{"formula": "amorphous InGaZnO4 generated with a cooling rate of 3 K/ps", "case": "metal with a share of the trapped electrons at an O vacancy holding one H (charge -1; with two electrons trapped on metals)", "xc": "r²SCAN", "remark": "such values missed their lab check; a learned potential made the glass; most sites may ionize in a larger cell; some sites include a lasting rearrangement of the glass; most sites are probably less stable than at charge +1", "size of the quadrupole coupling C_Q of ⁷¹Ga (mean over 14 sites where that is Ga) [MHz]": 22.6, "size of the quadrupole coupling C_Q of ⁷¹Ga (lowest of 14 sites where that is Ga) [MHz]": 8.8, "size of the quadrupole coupling C_Q of ⁷¹Ga (highest of 14 sites where that is Ga) [MHz]": 50.7, "scatter (1σ) of the size of the quadrupole coupling C_Q of ⁷¹Ga (over 14 sites where that is Ga) [MHz]": 10.8}